We ran rev-vdW-DF2//r2SCAN+rVV10 on the etch step (*O)3Si(OH) + HF(g) → (*O)3SiF + H2O(g) (HF replacing OH) on amorphous SiO2 with a surface OH concentration of 4.1 × 10¹⁴ cm⁻² (initial Si site coordination: 4 O at 1.60/1.63/1.64/1.64 Å, A_cell = 1.45 nm²) (remark: not checked against measurements; one patch of a glass that a learned potential made; one site of one small amorphous model; the surface is metastable, as it has a lower form) and found that its adsorption energy before reaction (negative if bound) is -0.56 eV.
We ran PBEsol ΔSCF on r2SCAN+rVV10 geometries on a surface Hf atom (bonded to 6 O, and to N of the adsorbate; 1.5 Å below the adsorbate-free surface's top heavy atom) beside intact adsorbed HNEt2 on hydroxylated monoclinic HfO2 (-111) facet with 2.3 terminal OH and 2.3 μ-OH groups per nm² (0.76 nm⁻² coverage) (remark: its lab check passed, but had no case like this; less sure for a transition metal in a compound) and found that its core-level Hf 4f7/2 binding-energy shift (relative to the substrate's own line) is 0.15 eV.